A random alloy of Co0.5Ru0.5Ga (space group Pm-3m) was studied in r2SCAN, where its alloy formation energy relative to the end members equals -1.2 meV per atom, its symmetric Margules parameter W equals -0.010 eV per shared site, its mass per unit volume equals 9.82 g/cm^3 and its excess volume relative to Vegard's law equals 0.9 %. the Y2MgHfO6(10-1) surface (space group P21/c) (terminated by 2 O over O, from the bulk band edges) was studied in r2SCAN, where its IP equals 6.31 eV.